With r²SCAN+rVV10, we obtain for Mg2Rh (110) (space group I4/mmm, No. 139) (6.7 Å thick) a density of states within about 0.2 eV of the Fermi level of 0.440 states/eV per atom.